First-principles data

Q: What does r²SCAN + SOC give for ordered Hf0.5Zr1.5Co [Fmm2, orthorhombic]?
A: The magnetocrystalline anisotropy K is 0.066 MJ/m³ and the anisotropy energy E_ani is 0.023 meV per magnetic atom.

Q: What does r²SCAN + SOC give for Li2SrMnBr6 [R3, rhombohedral]?
A: The magnetocrystalline anisotropy K is 0.0002 MJ/m³ and the anisotropy energy E_ani is 0.0004 meV per magnetic atom.

Q: What does r²SCAN + SOC give for MnRh2Ir [I4/mmm, tetragonal]?
A: The magnetocrystalline anisotropy K is -6.26 MJ/m³ and the anisotropy energy E_ani is -2.2 meV per magnetic atom.

Q: What does r²SCAN + SOC give for Hf3VZn8 [R3m, rhombohedral]?
A: The magnetocrystalline anisotropy K is 0.36 MJ/m³ and the anisotropy energy E_ani is 0.42 meV per magnetic atom.

Task: estimate the r²SCAN + SOC result for Fe5Co2 [I4/mmm, tetragonal].
Answer: magnetocrystalline anisotropy K -0.0012 MJ/m³ and anisotropy energy E_ani -0.0001 meV per magnetic atom

Task: estimate the r²SCAN + SOC result for Hf2ZrMn9 [R-3m, rhombohedral].
Answer: magnetocrystalline anisotropy K 0.11 MJ/m³ and anisotropy energy E_ani 0.014 meV per magnetic atom

Q: What does r²SCAN + SOC give for V3Te4Se2 [C2/m, monoclinic]?
A: The magnetocrystalline anisotropy K is 0.44 MJ/m³, the anisotropy energy E_ani is 0.20 meV per magnetic atom and the anisotropy field is 4.6 T.

Task: estimate the r²SCAN + SOC result for FeCoPd4 [P4/mmm, tetragonal].
Answer: magnetocrystalline anisotropy K 1.02 MJ/m³, anisotropy energy E_ani 0.27 meV per magnetic atom, anisotropy field 2.8 T, magnetic hardness parameter κ 1.25 and BH_max limit 162 kJ/m³

Task: estimate the r²SCAN + SOC result for Mn2P [Pnma, orthorhombic].
Answer: magnetocrystalline anisotropy K 0.084 MJ/m³, anisotropy energy E_ani 0.0095 meV per magnetic atom, anisotropy field 0.13 T, magnetic hardness parameter κ 0.20 and BH_max limit 156 kJ/m³

Task: estimate the r²SCAN + SOC result for V5Fe4Co [P4/mmm, tetragonal].
Answer: magnetocrystalline anisotropy K 0.13 MJ/m³ and anisotropy energy E_ani 0.010 meV per magnetic atom

Q: What does r²SCAN + SOC give for CoNi3Rh2 [C2/m, monoclinic]?
A: The magnetocrystalline anisotropy K is 0.68 MJ/m³, the anisotropy energy E_ani is 0.076 meV per magnetic atom, the anisotropy field is 1.7 T, the magnetic hardness parameter κ is 0.92 and the BH_max limit is 201 kJ/m³.

Q: What does r²SCAN + SOC give for Mn2Co3Zn3 [Pmmm, orthorhombic]?
A: The magnetocrystalline anisotropy K is 0.35 MJ/m³, the anisotropy energy E_ani is 0.044 meV per magnetic atom, the anisotropy field is 0.65 T, the magnetic hardness parameter κ is 0.49 and the BH_max limit is 367 kJ/m³.

Task: estimate the r²SCAN + SOC result for ZrFe3Ge2 [P63/mmc].
Answer: magnetocrystalline anisotropy K 0.12 MJ/m³ and anisotropy energy E_ani 0.022 meV per magnetic atom

Task: estimate the r²SCAN + SOC result for Ti2FeRh [P4/mmm, tetragonal].
Answer: magnetocrystalline anisotropy K -0.15 MJ/m³ and anisotropy energy E_ani -0.051 meV per magnetic atom

Task: estimate the r²SCAN + SOC result for Rb3Gd(PO4)2 [P-3m1, trigonal].
Answer: magnetocrystalline anisotropy K -0.021 MJ/m³ and anisotropy energy E_ani -0.030 meV per magnetic atom

Q: What does r²SCAN + SOC give for VCoGa [P-62m, hexagonal]?
A: The magnetocrystalline anisotropy K is 0.13 MJ/m³ and the anisotropy energy E_ani is 0.023 meV per magnetic atom.